We ran ωB97M-V//ωB97X-D3(BJ) on dissociative electron capture by gaseous CF2Cl to give CF2⁻ and atomic chlorine (remark: not checked against measurements) and found that its thermodynamic threshold energy at 0 K is 1.86 eV.
When the gas-phase dissociative ionization e⁻ + Zr(OMe) → Zr⁺ + OCH3 + 2 e⁻ is calculated with CCSD(T)//ωB97X-D3(BJ) (remark: not checked against measurements; an atom's spin-orbit lowering may be too small), the thermodynamic threshold energy at 0 K is 11.57 eV.
When the gas-phase dissociative ionization e⁻ + BF3(OMe2) → BF3 + Me2O⁺ + 2 e⁻ is calculated with B2GP-PLYP-D3(BJ)//ωB97X-D3(BJ) (remark: not checked against measurements), the thermodynamic threshold energy at 0 K is 10.39 eV.
When dissociative electron attachment to gas-phase SO2(OH) producing SO2⁻ and OH is calculated with CCSD(T)//ωB97X-D3(BJ) (remark: not checked against measurements), the thermodynamic threshold energy at 0 K is -0.03 eV.
When the reaction La(CF3)2(g) + e⁻ → La(CF3)(g) + CF3⁺(g) + 2e⁻ is calculated with PBE0-D3(BJ)//ωB97X-D3(BJ) (remark: not checked against measurements; the neutral has a lower form), the thermodynamic threshold energy at 0 K is 12.22 eV.
We ran CCSD(T)//ωB97X-D3(BJ) on the gas-phase ion-pair formation e⁻ + Nb(NtBu)H3 → Nb(NtBu)H2⁺ (rearranged) + H⁻ + e⁻ (remark: not checked against measurements; some of this molecule's thresholds have a large triples correction; a ground state's spin is unsure) and found that its thermodynamic threshold energy at 0 K is 9.56 eV.
We ran CCSD(T)//ωB97X-D3(BJ) on the electron-impact fragmentation of WSF4 gas into the cation WF4⁺ and the atomic anion S⁻ (remark: not checked against measurements) and found that its thermodynamic threshold energy at 0 K is 11.93 eV.
When the gas-phase dissociative ionization e⁻ + ZnEtCl → ZnCl⁺ + C2H5 + 2 e⁻ is calculated with B2GP-PLYP-D3(BJ)//ωB97X-D3(BJ) (remark: not checked against measurements), the thermodynamic threshold energy at 0 K is 11.81 eV.
We ran PBE0-D3(BJ)//ωB97X-D3(BJ) on the gas-phase electron-impact dissociative ionization MoClBr4 + e⁻ → Br⁺ + MoClBr3 + 2e⁻ (remark: not checked against measurements) and found that its thermodynamic threshold energy at 0 K is 13.01 eV.
When the gas-phase dissociative electron attachment e⁻ + HfF2 → HfF + F⁻ is calculated with B2GP-PLYP-D3(BJ)//ωB97X-D3(BJ) (remark: not checked against measurements; the spin-orbit correction may lower a closed shell slightly too much), the thermodynamic threshold energy at 0 K is 3.40 eV.
When the gas-phase dissociative electron attachment e⁻ + SnF4(py) → SnF4⁻ + pyridine (py: pyridine) is calculated with r2SCAN-D4//ωB97X-D3(BJ) (remark: not checked against measurements), the thermodynamic threshold energy at 0 K is -1.19 eV.
When the dissociative attachment process e + PH2I → H⁻ + PHI in the gas phase is calculated with r2SCAN-D4//ωB97X-D3(BJ) (remark: not checked against measurements), the thermodynamic threshold energy at 0 K is 2.42 eV.
When the gas-phase dissociative electron attachment e⁻ + AlMe2Ph → AlMePh + CH3⁻ is calculated with CCSD(T)//ωB97X-D3(BJ) (remark: not checked against measurements), the thermodynamic threshold energy at 0 K is 3.52 eV.
When the gas-phase dissociative electron attachment e⁻ + MoH5 → MoH4 + H⁻ is calculated with CCSD(T)//ωB97X-D3(BJ) (remark: not checked against measurements), the thermodynamic threshold energy at 0 K is 1.44 eV.
We ran B2GP-PLYP-D3(BJ)//ωB97X-D3(BJ) on the gas-phase dissociative electron attachment e⁻ + 1,3-C4H6 → C2H3⁻ + C2H3 (parent molecule: 1,3-butadiene) (remark: not checked against measurements) and found that its thermodynamic threshold energy at 0 K is 4.33 eV.
We ran B2GP-PLYP-D3(BJ)//ωB97X-D3(BJ) on dissociative electron capture by gaseous ScCl2I to give ScCl2⁻ and atomic iodine (remark: not checked against measurements) and found that its thermodynamic threshold energy at 0 K is 2.28 eV.
When the gas-phase dissociative ionization e⁻ + WCp(CO) → W(CO) + Cp⁺ + 2 e⁻ is calculated with B2GP-PLYP-D3(BJ)//ωB97X-D3(BJ) (remark: not checked against measurements; a ground state's spin is unsure), the thermodynamic threshold energy at 0 K is 12.99 eV.
When the gas-phase dissociative ionization e⁻ + P(OMe)3 → P(OMe)2⁺ + OCH3 + 2 e⁻ is calculated with r2SCAN-D4//ωB97X-D3(BJ) (remark: not checked against measurements), the thermodynamic threshold energy at 0 K is 10.21 eV.
When e + ZrO2 → O + ZrO+ + 2e (dissociative ionization, gas phase) is calculated with PBE0-D3(BJ)//ωB97X-D3(BJ) (remark: not checked against measurements), the thermodynamic threshold energy at 0 K is 13.09 eV.
When e + CH3I → H + CH2I+ + 2e (dissociative ionization, gas phase) is calculated with ωB97M-V//ωB97X-D3(BJ), the thermodynamic threshold energy at 0 K is 12.65 eV.
We ran ωB97M-V//ωB97X-D3(BJ) on the dissociative attachment process e + WCl3(OH) → Cl⁻ + WCl2(OH) in the gas phase (remark: not checked against measurements) and found that its thermodynamic threshold energy at 0 K is 0.18 eV.
We ran PBE0-D3(BJ)//ωB97X-D3(BJ) on the gas-phase dissociative electron attachment e⁻ + Ta(NtBu)(OH)3 → Ta(OH)3⁻ + NtBu (remark: not checked against measurements) and found that its thermodynamic threshold energy at 0 K is 5.85 eV.
We ran B2GP-PLYP-D3(BJ)//ωB97X-D3(BJ) on the dissociative attachment process e + Si(O)HBr → Br⁻ + Si(O)H in the gas phase (remark: not checked against measurements) and found that its thermodynamic threshold energy at 0 K is 0.47 eV.
When the gas-phase dissociative ionization e⁻ + SiH3(OPh) → SiH2(OPh)⁺ + H + 2 e⁻ is calculated with B2GP-PLYP-D3(BJ)//ωB97X-D3(BJ) (remark: not checked against measurements), the thermodynamic threshold energy at 0 K is 10.81 eV.
We ran ωB97M-V//ωB97X-D3(BJ) on the gas-phase dissociative electron attachment e⁻ + BMe(OH)2 → BMe(OH) + OH⁻ (remark: not checked against measurements) and found that its thermodynamic threshold energy at 0 K is 4.65 eV.
When the gas-phase dissociative ionization e⁻ + ZrCl(OMe)2 → ZrCl(OMe)⁺ + OCH3 + 2 e⁻ is calculated with PBE0-D3(BJ)//ωB97X-D3(BJ) (remark: not checked against measurements), the thermodynamic threshold energy at 0 K is 11.46 eV.
We ran ωB97M-V//ωB97X-D3(BJ) on the gas-phase dissociative electron attachment e⁻ + MoBr2(CO)3 → MoBr(CO)3⁻ + Br (remark: not checked against measurements; a ground state's spin is unsure) and found that its thermodynamic threshold energy at 0 K is -0.78 eV.
We ran PBE0-D3(BJ)//ωB97X-D3(BJ) on dissociative electron capture by gaseous MoCl2Br to give MoCl2⁻ and atomic bromine (remark: not checked against measurements) and found that its thermodynamic threshold energy at 0 K is 0.97 eV.
When the reaction Nb(OH)4(g) + e⁻ → Nb(OH)3(g) + OH⁺(g) + 2e⁻ is calculated with CCSD(T)//ωB97X-D3(BJ) (remark: not checked against measurements; a ground state's spin is unsure), the thermodynamic threshold energy at 0 K is 17.33 eV.
We ran PBE0-D3(BJ)//ωB97X-D3(BJ) on the gas-phase dissociative ionization e⁻ + ScCl2(SMe) → ScCl2 + SMe⁺ + 2 e⁻ (remark: not checked against measurements) and found that its thermodynamic threshold energy at 0 K is 12.85 eV.
We ran B2GP-PLYP-D3(BJ)//ωB97X-D3(BJ) on electron attachment to an isolated C2H3F molecule with dissociation into neutral CHF and the CH2⁻ anion (parent molecule: fluoroethylene) (remark: not checked against measurements) and found that its thermodynamic threshold energy at 0 K is 6.41 eV.
When the gas-phase ion-pair formation e⁻ + In(OMe) → In⁺ + OCH3⁻ + e⁻ is calculated with PBE0-D3(BJ)//ωB97X-D3(BJ) (remark: not checked against measurements), the thermodynamic threshold energy at 0 K is 7.68 eV.